DFT results

Compound & Symmetry & Case & Method & Remark & Result & lab value \\
\hline
ZrSiO4 & I41/amd & Re on Si's site & DD-RSH-CAM & a further charge may be stable; the carriers may be the host's own; a charge may not be stable & lowest stable net charge -5 e & - \\
F on O's site in amorphous In-Ga-Zn oxide (In:Ga:Zn = 3:2:1) & - & at an O site originally bonded to Ga at 1.88 Å, Ga at 1.89 Å, In at 2.25 Å, In at 2.29 Å & HSE & a learned potential made the glass; not checked against measurements; one site in one model & Fermi level, counted upwards from the conduction band minimum, at which the ion takes two electrons and parts into a neutral O vacancy and a distant ion (charge +1) 0.67 eV & - \\
amorphous SiO$_{2}$/monolayer MoS$_{2}$ stack & - & O atom (bonded to 2 Si at 1.61 Å with an angle of 137°; 5.3 Å from the defect's centre; 6.5 Å into the amorphous SiO2 from the interface) at an O vacancy (charge 0; 1.8 Å into the amorphous SiO2 from the interface) in a stack & PBEsol ΔSCF on HSE06+D3(BJ) geometries & atoms' shifts narrowly missed their lab check; one small model of the interface & O 1s core-level shift with respect to the mean binding energy in the interior of a-SiO$_{2}$ without the defect 0.05 eV; initial-state term of the O 1s XPS chemical shift, measured from the mean peak position within the amorphous SiO$_{2}$ layer of the model without the defect 0.03 eV; core-hole relaxation contribution to the O 1s chemical shift vs. the defect-free a-SiO$_{2}$ interior average 0.02 eV & - \\
interstitial O at the interfaces of SiO$_{2}$ on both polar surfaces of GaN & - & 0.8 Å into the amorphous SiO2 from interface 1, the Ga face, (0001), of GaN against SiO2, bonded to 2 Ga + 1 Si at charge +1, bonded to 1 Ga + 1 Si at charge -2 & HSE & one site in one model; the defect moves or rebonds away from this site & net spin magnetic moment in charge state -1 1 μB; distance from the O atom to its nearest bonded neighbor, Si, in the -1 charge state 1.624 angstrom; q$_{IAO}$(O), charge state -1 -0.86 e; largest Hirshfeld atomic magnetic moment, on O, in charge state -1 0.68 μB & - \\
the gas-phase protolysis Ta(NH2)3F2 + NH3 → Ta(NH2)4F + HF & - & - & ωB97X-D3(BJ) & - & Ta-N distance (new bond, first product) 2.00 angstrom; BO_Mayer(Ta–N) of the new bond in product 1 1.20; q$_{Hirshfeld}$(Ta) in product 1 0.77 e; length of the newly formed H–F bond in the second product 0.93 angstrom; second-product Mayer bond order for the newly created H–F bond 0.97 & - \\
(2×1)-reconstructed Si(100) surface with each dimer atom capped by a single H & - & etch step (*Si)2(*SiH)Si(NH2) + HCl(g) → (*Si)2SiCl(NH2) + *SiH2 (HCl breaking the Si-Si dimer bond), A$_{cell}$ = 1.18 nm² & HSE06-D3(BJ)//r²SCAN+rVV10 with a ωB97M-V cluster correction & r2SCAN+rVV10 missed its lab check on barriers; a higher saddle may lie on the way; a proton is already shared or passed in the adsorbed state & reaction barrier measured from the adsorbed initial state 1.58 eV & - \\
bare Si0.5Ge0.5(100), with buckled dimers (p(2×2)) & - & C atom (bonded to 3 H and Si; one of 3 alike) of intact adsorbed SiMe3Cl, coverage 0.82 per nm² & HSE06 ΔSCF on r²SCAN+rVV10 geometries & its lab check passed, but had no case like this; one random arrangement of the alloy; at best metastable, as a reacted form is lower & C 1s core-level binding energy (CLBE, from the surface's pre-adsorption vacuum level, aligned to one measured peak) 289.71 eV & - \\
OH-terminated α-cristobalite SiO$_{2}$(101) bearing 4.9 single Si–OH groups per square nanometer & - & C atom (in C3H7O2V; bonded to H, O and 2 C) of the adsorbed product of the step O-VO(OiPr)2* + H → O-VO(OiPr)* + iPrOH (earlier: VO(OiPr)3 binds at O-H and loses OiPr as iPrOH), θ = 0.61 nm⁻² & r²SCAN ΔSCF on r²SCAN+rVV10 geometries & not checked against measurements; the product may have lower forms & core-level C 1s binding-energy shift (relative to C bonded to H, O and 2 C in gaseous VO(OiPr)3) -0.44 eV; initial-state part of the C 1s shift (relative to C bonded to H, O and 2 C in gaseous VO(OiPr)3) 0.07 eV; final-state (screening) part of the C 1s shift (relative to C bonded to H, O and 2 C in gaseous VO(OiPr)3) -0.51 eV & - \\
amorphous ternary oxide containing indium and zinc in a mole ratio of 1 to 2 & - & In atom (bonded to 4 O; 3.62 Å from the defect) at an O vacancy (charge 0; the missing O was bonded to 1 In and 3 Zn; nearest metals Zn at 1.6 Å, In at 1.6 Å, Zn at 2.2 Å, Zn at 2.8 Å and In at 3.3 Å) & r²SCAN & such values missed their lab check, which had only other elements; a learned potential made the glass; it may ionize in a larger cell & C_Q (e²qQ/h) of ¹¹⁵In -183 MHz; quadrupolar asymmetry 0.50 & - \\
La$_{2}$Si$_{2}$O$_{7}$ (amorphous) & - & reaction Si-O + CH3OH → Si-OCH3 + H-O of one molecule with one Si-O bond, one site chosen for a low-lying TS, bond length 1.62 Å, attacked Si neighbors: 4 O, leaving O neighbors: 1 Si + 2 La, angles to the bond: 85°, 125° & r²SCAN+rVV10 & a learned potential made the glass; other bonds change too & zero-point correction ΔE$_{ZPE}$ for the intact molecule adjacent to the bond before reaction (vs. isolated molecule and pristine glass) 0.10 eV; ΔZPE of reaction (vs. free molecule + bare glass) 0.07 eV & - \\
F in a subsurface interstitial site below the mixed Si–Ti terminated (131) face of C54-phase TiSi$_{2}$ & - & a < b < c, areal density 1.4 F nm⁻², lowest-energy site no deeper than 2.15 Å & BEEF-vdW on rescaled rev-vdW-DF2 geometries & the same calculation in rev-vdW-DF2 missed its lab check on pure metals; a host atom moved far off its site; metastable, as a structure with a displaced host atom lies lower & reaction energy for HF(g) → F(absorbed) + ½ H$_{2}$(g) (negative if exothermic) 1.19 eV; energy relative to the F adatom 3.21 eV & - \\
clean GaN(10$\bar{1}$0) but for one Sc atom in the closest like top site not directly bonded to the site & - & reaction H* + H* → H2(g) (recombinative desorption) at two bonded surface atoms (Ga-H and N-H), in-plane supercell area 1.32 nm² & RPBE//r²SCAN+rVV10 & not checked against measurements & reaction energy with products at infinite separation 1.60 eV; ΔE(ads. products), pre-desorption reaction energy 1.49 eV; energy of desorption of the gaseous product 0.11 eV & - \\
bare Au(111) surface & - & ordered monolayer of the phosphonic acid C18H39O3P (R-PO(OH)2 → RPO3* + H2, R = octadecyl) & r²SCAN+rVV10 on rev-vdW-DF2 geometries & this kind of calculation missed its lab check; without the herringbone reconstruction & energetically most favorable coverage on a per-molecule basis (out of 3.43, 3.92 and 4.58) 4.58 molecules/nm² & - \\
N transport along the coincidence interface of Cu(111) with β-Si$_{3}$N$_{4}$(0001) & - & 9:1 heterointerface supercell, azimuthal angle 0°, misfit strain of -0.3% and -0.3% accommodated in Si$_{3}$N$_{4}$ & r²SCAN & this method missed its lab check; an idealized interface & total activation energy for diffusion along [$\bar{1}$01] 2.37 eV; total activation energy for diffusion along [1$\bar{2}$1] 2.37 eV; change in diffusion activation energy from bulk to boundary (direction of lowest activation energy) 1.29 eV; Q$_{gb}$,min − Q$_{bulk}$ + E$_{seg}$ -0.65 eV & - \\
reaction SiHCl$_{3}$* → SiHCl$_{2}$* + Cl* on Ru/Si-terminated CsCl-type RuSi(110) precovered with 14.4 Si per nm² & - & slab cell with a surface area of 0.97 nm² & r²SCAN+rVV10//rev-vdW-DF2 & not checked against measurements; the surface itself rearranges & reaction energy E$_{rxn}$, non-interacting separate adsorbates -0.41 eV & - \\
amorphous ternary oxide containing gallium and zinc in a mole ratio of 5 to 1 & - & O atom (bonded to 3 Ga and 1 Zn; 3.04 Å from the defect) at an O vacancy holding one H (charge -1; as H on metal; the missing O was bonded to 3 Ga and 1 Zn; nearest metals Ga at 1.6 Å, Ga at 1.7 Å, Ga at 2.3 Å, Zn at 2.6 Å and Ga at 3.4 Å) & r²SCAN & such values missed their lab check; a learned potential made the glass; metals trap two of the electrons & ¹⁷O QCC (C_Q) 2.57 MHz; quadrupolar asymmetry 0.06 & - \\
magnesium-doped cubic rocksalt AlN (18.8% of cation sites) with a compensating nitrogen deficiency of 6.25% of the N sites & - & cell and ions relaxed to zero stress, single Al$_{39}$Mg$_{9}$N$_{45}$ SQS cell & r²SCAN+rVV10 & - & volume per cation 17.30 Å^3 & - \\
clean (100) surface of TiN & - & reaction N2H4 → NHNH2* + H* (dissociative adsorption), in-plane supercell area 1.16 nm² & r²SCAN+rVV10 & its electronic state is in doubt & net Bader charge of the reacting Ti atom at the saddle point 1.91 e; net Bader charge of the reacting H atom at the saddle point 0.47 e & - \\
Ni(111) clean surface & - & reaction SiMe3(NMe2) → SiMe3* + NMe2* (dissociative adsorption), in-plane supercell area 0.83 nm² & r²SCAN+rVV10 & not checked against measurements; other bonds change too & reaction energy ΔE, separated reactants → product -1.25 eV & - \\
monoclinic HfO2 & P21/c & S on O's site next to Ti on Hf's site, charge +1, spin 1/2, on the O site with 3 Hf at a mean 2.08 Å, about C1 symmetry, nucleus: O with 3 Hf at 2.07 to 2.13 Å, 3.05 Å from the atom with the most spin & PBEsol on HSE06 geometries & this charge is never the stable one & ¹⁷O A$_{iso}$ -4.68 MHz; ¹⁷O dipolar hyperfine coupling T (A∥ = a$_{iso}$ + 2T) -4.19 MHz; ¹⁷O nuclear quadrupole coupling e²Qq/h 1.58 MHz; spin density integrated over the atom's Voronoi cell 0.030 electrons & - \\
RuO$_{4}$ on the unpassivated (10$\bar{1}$0) face of wurtzite ZnO & - & not dissociated, surface concentration 0.75E14 cm-2 & r²SCAN+rVV10 & the gap nearly closes, so it's sensitive to the cell and method & adsorbate charge state from Bader charge analysis (net charge, electron gain negative) -0.37 e; adsorption-induced change in vacuum level, ΔE$_{vac}$ 0.00 eV & - \\
low-density amorphous InGaZnO$_{4}$ (4.75 g/cm³) & - & O atom (bonded to 2 In and 2 Zn; 2.86 Å from the defect) at an O vacancy holding two H (charge 0; as two H on metals; the missing O was bonded to 1 In and 3 Zn; nearest metals Zn at 1.8 Å, In at 1.9 Å, Zn at 2.0 Å, Zn at 3.2 Å and Zn at 3.2 Å) & LAK on r²SCAN geometries & such values missed their lab check; a learned potential made the glass; includes a lasting rearrangement of the glass & ¹⁷O QCC (C_Q) 1.97 MHz & - \\
diffusion of S along the Rh(111)–α-quartz SiO$_{2}$(0001) coincidence boundary, SiO$_{2}$ being O-terminated & - & 13:4 heterointerface supercell, azimuthal angle 13.9°, misfit strain of -1.5% and -1.5% accommodated in SiO$_{2}$ & GGA-PBEsol & the same calculation in r2SCAN missed its lab check; an idealized interface & E$_{m}$ of the substitutional S–Rh vacancy pair along [$\bar{1}$01] 2.35 eV; E$_{m}$ of the substitutional S–Rh vacancy pair along [1$\bar{2}$1] 2.35 eV; migration energy of the S interstitial or interstitialcy along [$\bar{1}$01] 1.12 eV; migration energy of the S interstitial or interstitialcy along [1$\bar{2}$1] 1.12 eV & - \\
Ru (ruthenium) & P6$_{3}$/mmc, no. 194 & Mn-N pair (Mn on Ru's site and interstitial N), cell with 96 lattice sites, defect–defect distance 1.90 Å, 2 bridging host atoms, N 5-fold coordinated to Ru & RPBE on rescaled r²SCAN geometries & not checked against measurements; the functionals find different magnetic states & pair binding energy (positive when binding is favorable) 0.522 eV & - \\
SiH$_{3}$CH$_{3}$* scission to SiH$_{2}$CH$_{3}$* + H* on Si-terminated PtSi (011) (axis convention b < a < c) precovered by 7.6 F nm⁻² & - & slab cell with a surface area of 1.58 nm² & RPBE//rev-vdW-DF2 & the surface itself rearranges; the layer rearranges into a lower form than its reference; an adsorbed state may be short-lived; the layer has a lower arrangement that the search missed; the saddle has no imaginary mode on a rigid slab; counts from the reactant's rearranged layer; the top may be too high, as its layer is in a higher form than the reactant's; may include a further rebuilding of the surface & reverse activation barrier from the separately adsorbed products 0.50 eV & - \\
Ti (titanium) & P6$_{3}$/mmc, no. 194 & free-standing 3.01 nm thick (0001) film, 13-layer slab & RPBE on rescaled r²SCAN geometries & functionals differ widely on its moments & max. site magnetic moment 0.71 μB; minimum local magnetic moment (negative if antiparallel to the largest) -0.14 μB; sum of local magnetic moments per 13-atom cell 1.18 μB & - \\
reaction Mo(N(CH3)2)4* → Mo(N(CH3)2)3* + N(CH3)2* on Si-terminated tetragonal MoSi2(112) precovered with 4.8 CH3 per nm² & - & slab cell with a surface area of 1.65 nm² & RPBE//rev-vdW-DF2 & the surface itself rearranges; the layer rearranges into a higher form than its reference, and a lower one may exist; DFT didn't follow the whole path & transition-state energy referenced to the vapor-phase reactant 5.47 eV & - \\
a Si dangling bond (backed by three C) near the interface of SiO2 on the polar faces of 4H-SiC (model 3) & - & 0.6 Å into the 4H-SiC from interface 1, the Si face, (0001), of 4H-SiC against SiO2, total charge 0, reaction: Si• + HF → Si-F + H & HISS + transition-state theory with a kT/h prefactor & one path at one site in one model; the released atom ends up bonded, not free; not checked against measurements & log10 k$_{f}$ (k$_{f}$ in s⁻¹, ZPE-corrected) at 125 °C -1.0; log10 k$_{f}$ (k$_{f}$ in s⁻¹, ZPE-corrected) at 400 °C 4.9; decadic logarithm of the ZPVE-corrected rate constant of the reverse reaction in s⁻¹ at 125 °C -38.4; decadic logarithm of the ZPVE-corrected rate constant of the reverse reaction in s⁻¹ at 400 °C -17.2 & - \\
ZrS2 & P-3m1 & 1T polytype, in shear on (0001) along [2-1-10], other stresses relaxed & rev-vdW-DF2 & the same calculation in r2SCAN+rVV10 missed its lab check; the indices depend on the axes' setting, which may be turned 180° about c from the usual one & theoretical shear strength at the first true-stress peak 0.56 GPa & - \\
Ni$_{2}$Si (dinickel silicide) & Pnma, no. 62 & - & optB86b-vdW on r²SCAN geometries & - & enthalpy of formation -0.54 eV atom⁻¹ & formation enthalpy -34.1 kcal/mol (orthorhombic, 298 K) \\
one silicon atom on free-standing monolayer hexagonal BN with a 21.8° tilt boundary made of pentagons and heptagons, with B–B bonds & - & landing site on approach from the upper side, the relaxed defect's two faces being inequivalent & HSE06-D3(BJ) on r²SCAN+rVV10 geometries & the gap may be that of the cell's other boundary & computed zone-center energy gap in a periodic sheet of 96 atoms 2.37 eV & - \\
amorphous ternary oxide containing indium and gallium in a mole ratio of 3 to 1 & - & O atom (bonded to 2 In and 2 Ga; 2.83 Å from the defect) at interstitial H (charge -1; as H on metal; nearest metals Ga at 1.7 Å, In at 2.3 Å, Ga at 2.9 Å, Ga at 3.2 Å and In at 3.3 Å) & r²SCAN & not checked against measurements; a learned potential made the glass; usually not the lowest form at this charge; without the cell's charged background, about 0.2 eV higher per unit of positive charge; with the core hole its sign may differ & O 1s XPS binding energy shift (initial-state approximation) referenced to the mean of all O sites in the defect-free film 0.62 eV; defect-induced initial-state shift in the O 1s binding energy of the same atom 0.14 eV & - \\